Simulation summary

A Ga atom (bonded to 4 O at 1.84 to 1.95 Å) in am-InGaZnO4 (defect-free, quenched sample 1) was studied in HSE06 on r2SCAN geometries (remark: such values missed their lab check; a learned potential made the glass), where its ⁷¹Ga C_Q equals 19.7 MHz.